CuPdBrCl3 (Pbam) by r2SCAN+rVV10 -> compression modulus 21 GPa